Simulation summary

formula, case, functional, remark, result
otherwise H-passivated (110) surface of Si, "band of the Si-B stretch of BH2 bonded to Si (mixed with the motion of the slab's own bonds; one mode per cell) at the reacting site after the step BH3(g) → BH2* + H* (at two bonded surface atoms (bare Si and bare Si)), slab model with a cell area of 1.3 nm²", rev-vdW-DF2, the product may have lower forms, ν̃_harm 659 cm⁻¹
α-cristobalite SiO2(101) surface with 4.9 single silanol groups per nm², "band of the symmetric C-H stretch of CH3 bonded to O (2 modes per cell) at the reacting site after the step O-H* + SiPh(OMe)3 → O-SiPh(OMe)2* + MeOH, slab model with a cell area of 1.6 nm²", PBEsol, such values missed their lab check in r2SCAN+rVV10; the product may have lower forms, intensity-weighted band center in the harmonic approximation 2939 cm⁻¹